First-principles data

Ag2N2C2SO [Pm, No. 6] was studied in r2SCAN+D3(BJ) (remark: doubtful: the cell and its end members may not have kept one structure), where its E_mix (ref. AgNCO and AgNCS, both P21/m) equals 33.05 meV per atom.